Compound  Space group  Functional  Theoretical smallest direct band-gap energy E_g,dir [eV]
orthorhombic FeOCl  No. 59  r2SCAN+U+rVV10  2.16